DFT results

bare W(110), reaction HfCp(NMe2)3 → Hf(C5H5)(NMe2)2* + NMe2* (HfCp(NMe2)3 = (cyclopentadienyl)tris(dimethylamido)hafnium) at a full inhibitor layer of butyltrihydroxysilane (bound by Si(nBu)(OH)3 → SiC4H11O3* + ½ H2; 5.4 per nm²), 1.48 nm² cell, gas at 10 Pa by transition-state theory on optB88-vdW//r2SCAN+rVV10 (remark: not checked against measurements; a surface atom is drawn up, over an unknown barrier; from a constrained structure, not a true saddle; with estimated vibrations) -> log10 of the rate constant of the reaction from the adsorbed state in s⁻¹ (250 °C) -91.5
a-HfO2 with a surface OH coverage of 6.7 per nm², reaction O-H* + Hf(NMe2)4 → O-Hf(NMe2)3* + HNMe2 (Hf(NMe2)4 = tetrakis(dimethylamido)hafnium) at a full inhibitor layer of 1,2,4-triazole (bound by triazole + OH* → C2H2N3* + H2O; 4.2 per nm²), less one molecule per cell,, 1.19 nm² supercell by HSE06-D3(BJ)//r2SCAN+rVV10 (remark: not checked against measurements; one patch of a glass that a learned potential made; the top may be a constrained point on the way into the layer) -> transition-state energy (relative to the separated reactants) -0.45 eV, activation barrier (from the adsorbed state) 0.77 eV, shift of the transition-state energy by the inhibitor (inhibited less uninhibited surface, each at its best site) 1.61 eV
a-SiO2 with a surface OH coverage of 4.1 per nm², H2 adsorbed on a full inhibitor layer of butanoic acid (bound by nPrCOOH + OH* → C4H7O2* + H2O; 3.4 per nm²), 1.45 nm² supercell by transition-state theory on rev-vdW-DF2//r2SCAN+rVV10 (remark: r2SCAN+rVV10 missed its lab check on layers' densities and losses; one patch of a glass that a learned potential made; the slab has a lower form) -> Arrhenius activation energy of molecular desorption (250 °C) 0.02 eV, log10 of the rate constant of molecular desorption in s⁻¹ (150 °C) 12.5, log10 of the rate constant of molecular desorption in s⁻¹ (250 °C) 12.5, log10 of the rate constant of molecular desorption in s⁻¹ (350 °C) 12.6, log10 of the rate constant of molecular desorption in s⁻¹ (450 °C) 12.6
TiN (100), bare, reaction MoCl5 → MoCl4* + Cl* at a full inhibitor layer of iodoethane (bound by EtI → C2H5* + I*; 1.7 per nm²), less one molecule per cell,, surface cell area 1.78 nm², p = 10 Pa by transition-state theory on r2SCAN+rVV10 (remark: not checked against measurements; an unconfirmed saddle; its electronic state is in doubt; the inhibitors move aside, over an unknown barrier; the product can fall back, so it assumes a further step that takes 1 s; with estimated vibrations) -> log10 of the net rate per site in s⁻¹, ignoring competing reactions (250 °C) 1.5, log10 of the net rate per site in s⁻¹, ignoring competing reactions (400 °C) 1.3, log10 of the net rate per site in s⁻¹, ignoring competing reactions (550 °C) 1.2
bare Ru(0001), reaction NiCp2 → C10H9Ni* + H* (by C-H scission; NiCp2 = bis(cyclopentadienyl)nickel) at a full inhibitor layer of aniline (bound by aniline → C6H6N* + ½ H2; 1.9 per nm²), 1.57 nm² cell by r2SCAN+rVV10 (remark: not checked against measurements) -> reaction energy (from the separated reactants to the adsorbed products) -1.41 eV
bare Cu(111) slab, reaction [CH3O3S]* + Hf(NMe2)4 → NMe2* + [CH3O3S]Hf(NMe2)3* (Hf(NMe2)4 = tetrakis(dimethylamido)hafnium) at a full inhibitor layer of methanesulfonic acid (bound by MeSO3H → CH3SO3* + ½ H2; 5.4 per nm²), 1.48 nm² supercell by rev-vdW-DF2//r2SCAN+rVV10 (remark: not checked against measurements; a lower path may exist; an inhibitor lifts off the surface, over an unknown barrier; from a constrained structure, not a true saddle; includes a rearrangement of the surface; other bonds change too; the reference layer relaxed to a lower form; the top may be a constrained point on the way into the layer) -> transition-state energy (relative to the separated reactants) 0.21 eV